First-principles data

4H-SiC (P63mc), Si on C's site next to interstitial O, on the quasi-cubic site of C, net spin 1 μB at charge +3 and 0 μB at charge +2; HISS (remark: one charge is never the lowest (negative U); such values missed their lab check); emission width at 0 K (electron capture at charge +3) 0.44 eV
β-Si3N4 (P6_3/m), H–Ti defect pair (H(i)–Ti(Si)), spin magnetic moments of 0 and 1 μB in charge states -1 and -2, respectively; DFT-HSE06 (remark: such values missed their lab check); emission width at 0 K (hole capture at charge -2) 0.57 eV
baddeleyite-type HfO2, H–W defect pair (H(i)–W(Hf)), spin magnetic moments of 0 and 1 μB in charge states +3 and +2, respectively; DD-r2SCAN (remark: the pair isn't bound at some charges; the host also self-traps holes; such values missed their lab check); emission width at 0 K (hole capture at charge +2) 0.54 eV
diamond-cubic Ge (Fd-3m), C–C defect pair (C(Ge)–C(Ge)), spin state with total moment 0 μB for defect charge -2 and 1 μB for defect charge -3, metastable form of the defect at charge -2; HISS (remark: a lower electronic state was found; the pair isn't bound at some charges; such values missed their lab check); emission width at 0 K (hole capture at charge -3) 0.13 eV
monoclinic Ga2O3, Ga-site Mo (Mo(Ga)), 6-fold O-coordinated Ga site, mean distance 2.00 Å, total magnetic moment 2 μB for q = +1 and 3 μB for q = 0; DD-r2SCAN (remark: such values missed their lab check); emission width at 0 K (electron capture at charge +1) 0.61 eV
wurtzite GaN (P6_3mc), Mn–Ge defect pair (Mn(Ga)–Ge(Ga)), spin magnetic moments of 4 and 5 μB in charge states +1 and 0, respectively; DFT-HSE06 (remark: such values missed their lab check); emission width at 0 K (electron capture at charge +1) 0.51 eV; emission width at 0 K (hole capture at charge 0) 0.43 eV
cubic boron monoarsenide (F-43m, #216), B-site Cu, spin-polarized, total moment 2 μB at charge state 0 and 1 μB at charge state -1; DD-r2SCAN (remark: the spin is unsure; such values missed their lab check); emission width at 0 K (electron capture at charge 0) 0.11 eV; emission width at 0 K (hole capture at charge -1) 0.10 eV
rhombohedral perovskite LaAlO3, Al-site Co (Co(Al)), spin magnetic moments of 3 and 2 μB in charge states -1 and -2, respectively; HISS (remark: such values missed their lab check); emission width at 0 K (hole capture at charge -2) 0.53 eV
monoclinic ZrO2 (P2_1/c), Zr-site Ba (Ba(Zr)), spin magnetic moments of 1 and 0 μB in charge states -1 and -2, respectively; HISS (remark: one charge is never the lowest (negative U); such values missed their lab check); emission width at 0 K (electron capture at charge -1) 0.62 eV
rutile GeO2 (P4_2/mnm), Ge-site Ir (Ir(Ge)), spin magnetic moments of 1 and 0 μB in charge states 0 and -1, respectively; DFT-r2SCAN (remark: such values missed their lab check); emission width at 0 K (hole capture at charge -1) 0.56 eV
sinoite (Si2N2O), Si-site Ti (Ti(Si)), spin state with total moment 2 μB for defect charge -2 and 1 μB for defect charge -3, metastable form of the defect at charge -2; HISS (remark: one charge is never the lowest (negative U); such values missed their lab check); emission width at 0 K (electron capture at charge -2) 0.72 eV; emission width at 0 K (hole capture at charge -3) 0.66 eV
rutile (TiO2), O-site vacancy (V(O)), spin magnetic moments of 1 and 2 μB in charge states +1 and 0, respectively; DFT-HSE06 (remark: depends on the cell's size; the host also self-traps holes; such values missed their lab check); emission width at 0 K (hole capture at charge 0) 0.51 eV